Q: What does DFT (LDA) give for Al substituting for Ge in GeSi5 [P-3m1] (1 in 8) (remark: doubtful)?
A: The net spin moment of the cell is 0.333 μB and the largest spin moment on one atom is 0.054 μB.

Task: estimate the DFT (PBEsol) result for the Ge_{Ga} defect in zincblende gallium nitride (1/16 substitution).
Answer: substitution energy 2.03 eV

Task: estimate the DFT (PBE) result for LuYCl₆ [C2].
Answer: hole mass (harmonic mean over directions) 1.545 m_e

Q: What does MACE-MPA-0 (machine-learned potential) give for the (0001) surface plane of MoW₄ [R3̄m] (18.2 Å thin film)?
A: The surface energy is 3.92 J/m2.

Q: What does MEAM (force field) give for CoFeMn [I4mm]?
A: The lowest optical phonon at the zone centre (negative if imaginary) is 224.0 cm⁻¹.

Task: estimate the PET-OMat-S (machine-learned potential) result for the (112̄0) surface plane of Fe₂SeTe [P6̄m2] (6.0 Å thin film).
Answer: surface energy 0.34 J/m2

Task: estimate the DFT (PBE) result for titanium orthosilicate [Cmmm] (remark: doubtful).
Answer: mean electronic relative permittivity 5.724 and long-wavelength refractive index (mean over directions) 2.393

Q: What does DFT (r2SCAN) give for a neutral Sn vacancy in SnSi3 [P3m1] (36-atom cell)?
A: The mean outward shift of the defect site's first shell of neighbours is -0.478 Å and the largest shift of a host atom is 0.659 Å.

Q: What does revPBE give for a neutral Ga-on-P antisite (site 2 of 3) in Ga2AsP [P3m1] (36-atom cell, from the pure elements) (remark: doubtful: it includes the strain energy of another functional's geometry)?
A: The formation energy is 2.53 eV.

Task: estimate the DFT (r2SCAN) result for an isolated sheet of ZnPbO₂ [P4mm] (2-layer slab).
Answer: electron effective mass 0.39 m_e

Task: estimate the LAK result for the (110) surface plane of CaSrTe₂ [P4/mmm] (12.9 Å thin film).
Answer: ionization potential 4.84 eV

Q: What does PBE+D3(BJ) give for a sheet of ZrSeTe [P3m1] (2 layers) (remark: doubtful)?
A: The work function is 4.87 eV.

Task: estimate the DFT (LDA) result for a sheet of ZrSnTe4 [P2/m] (2 layers).
Answer: density of states within about 0.2 eV of the Fermi level 0.392 states/eV per atom

Q: What does HSE06@PBE give for the (110) surface of MgSnP2 [I-42d] (4.2 Å film)?
A: The ionization potential is 6.14 eV.

Task: estimate the DFT (PBEsol) result for the (010) surface of Mg2Cu [Fddd] (8.9 Å film).
Answer: surface energy 1.09 J/m2

Q: What does MACE-MPA-0 (machine-learned potential) give for HfZrO4 [I-4m2]?
A: The formation energy is -3.62 eV/atom.